Computed values

BrCs4H3 (Pmmm), neutral point defect V(Br), 32-atom supercell by HSE12 → theoretical largest Eg near the Fermi energy 2.336 eV, theoretical HOMO-LUMO gap 0.885 eV, net μ_spin per cell 1 Bohr magnetons, maximum local spin moment 0.027 Bohr magnetons
CsGeO6I (P312), neutral H interstitial, 27-atom cell by TASK (remark: doubtful) → theoretical largest Eg near the Fermi energy 1.864 eV
Hg2STe5Zn4 (Cm), neutral point defect V(Hg) (next to 1 S and 3 Te), 36-atom supercell by HSE06 → theoretical largest Eg near the Fermi energy 1.076 eV, theoretical HOMO-LUMO gap 0.000 eV
La2NaNbO6 (R3) by LDA → theoretical largest Eg near the Fermi energy 3.622 eV, theoretical HOMO-LUMO gap 3.622 eV
Na2YScSe4 (P2/m) by SCAN+rVV10 → theoretical largest Eg near the Fermi energy 1.871 eV, theoretical HOMO-LUMO gap 1.871 eV
Mg2Cd2STe3 (P1) by HSE06 → theoretical largest Eg near the Fermi energy 2.048 eV, theoretical HOMO-LUMO gap 2.048 eV
InN6Sc3Y2 (P4mm), point defect Al(In), 1 out of 4 by DD-RSH-CAM → theoretical largest Eg near the Fermi energy 1.365 eV, theoretical HOMO-LUMO gap 1.365 eV
Pb4SnS2Se3 (R3m), Bi substituting for Se (site 3 of 3), 1 in 12 by HLE16 → theoretical largest Eg near the Fermi energy 0.969 eV, theoretical HOMO-LUMO gap 0.000 eV
Cd3Mg3S2Te4 (P1), point defect P(S) (next to 2 Cd and 2 Mg), 1 out of 6 by r2SCAN+rVV10 → theoretical largest Eg near the Fermi energy 1.108 eV, theoretical HOMO-LUMO gap 0.247 eV
Al2Ga3InN6 (P31m), neutral point defect In(Ga), 36-atom supercell by MVS → theoretical largest Eg near the Fermi energy 2.853 eV, theoretical HOMO-LUMO gap 2.853 eV
calcium squarate (I41/amd), neutral point defect V(O), 36-atom supercell by PBEsol (remark: doubtful) → theoretical largest Eg near the Fermi energy 1.925 eV
SrHfO3 (R-3c) by evGW@r2SCAN → theoretical largest Eg near the Fermi energy 6.263 eV, theoretical HOMO-LUMO gap 6.263 eV [observed: SrHfO3 (cubic perovskite, Pm-3m): band gap 6.1 eV]
O8Si2Sr3V (P-3m1), point defect Sn(Si), 1 out of 6 by r²SCAN → theoretical largest Eg near the Fermi energy 1.181 eV, theoretical HOMO-LUMO gap 1.181 eV
Ca3MgO4 (Pmmm), point defect Zn(Mg), 1 out of 4 by HISS → theoretical largest Eg near the Fermi energy 6.216 eV, theoretical HOMO-LUMO gap 6.216 eV
As3In7P3Sb (Imm2), neutral point defect Sb(P) (site 2 of 3), 28-atom supercell by r2SCAN+D3(BJ) → theoretical largest Eg near the Fermi energy 0.328 eV, theoretical HOMO-LUMO gap 0.328 eV
Al2As5GaIn2 (I-4m2), point defect Zn(Al), 1 out of 6 by AK13 → theoretical largest Eg near the Fermi energy 1.395 eV, theoretical HOMO-LUMO gap 0.000 eV